Calculated properties

formula, symmetry, case, theory, remark, "minimum eigenvalue of ΔPij = Pij(saddle) − ⟨Pij(ground state)⟩, averaged over orientations, P being the elastic dipole tensor (positive for expansion) [eV]", "middle eigenvalue of ΔP = P_saddle − ⟨P_ground state⟩, with ⟨ ⟩ the average over orientations (positive for lattice expansion) [eV]", largest principal value of the saddle-point elastic dipole tensor relative to the orientationally averaged ground-state dipole tensor (positive for lattice expansion) [eV]
ZrSiO4, I41/amd, "H migration by the interstitial mechanism, path: the lowest for long-range travel along one line, charge +1", DFT (r2SCAN), not checked against measurements, -1.7, -0.6, 2.0
sinoite (disilicon dinitride oxide), -, "zinc hopping between interstitial positions, path: the lowest for long-range travel along one line, charge 0", DFT (r2SCAN), not checked against measurements, -3.4, 1.3, 4.5
bixbyite In2O3, Ia-3, "Zr migration by the vacancy mechanism, path: the lowest for long-range travel, on In's site, paired with a vacancy of In, charge -2", DFT (r2SCAN), a rival form or path lies close; not checked against measurements, -14.6, -0.4, 3.2
HfO₂ (hafnium oxide), #29, "diffusion of the Si(Hf)-V(Hf) complex, path: the lowest for long-range travel along one line, charge -4", DFT (r2SCAN), a rival form or path lies close; not checked against measurements, -19.9, -9.0, -4.7
fluorite-type CoSi2, Fm-3m, "Ge migration by the vacancy mechanism, path: the lowest for long-range travel, on Si's site, paired with a vacancy of Si", DFT (r2SCAN), a rival form or path lies close; not checked against measurements, -3.6, -1.6, 14.4
beta-Si3N4, P63/m, "K migration by the interstitial mechanism, path: the lowest for long-range travel along one line, charge +1", DFT (PBEsol), not checked against measurements, -0.6, 0.6, 0.6
rutile germanium dioxide, -, "nitrogen hopping between interstitial positions, path: the lowest for long-range travel, charge +1", DFT (r2SCAN), not checked against measurements, -16.0, -5.7, 16.8
cubic diamond (carbon), -, "sulfur hopping between interstitial positions, path: the lowest for long-range travel, charge 0", hybrid DFT (HSE06), the same calculation in r2SCAN missed its lab check, -22.9, -11.8, 46.5
Cu, Fm-3m, "Al migration by the vacancy mechanism, path: the lowest for long-range travel, on Cu's site, paired with a vacancy of Cu", DFT (r2SCAN), a rival form or path lies close; the same calculation in PBEsol missed its lab check, -0.6, -0.1, 5.8
monoclinic ZrO2, P21/c, "Hf migration by the vacancy mechanism, path: the lowest for long-range travel along one line, on Zr's site, paired with a vacancy of Zr, charge -4", DFT (PBEsol), a rival form or path lies close; not checked against measurements, -16.7, -0.1, 3.8
diamond-cubic germanium, #227, "arsenic hopping between interstitial positions, path: the lowest for long-range travel, charge 0", DFT (r2SCAN), a rival form or path lies close; this method missed its lab check, -5.5, -1.6, 9.1
α-quartz SiO2, P3221, "Pd migration by the interstitial mechanism, path: the lowest for long-range travel along one line, charge +1", DFT (r2SCAN), a rival form or path lies close; the supercell may bias an open shell's anisotropy; not checked against measurements, -0.7, 0.2, 4.4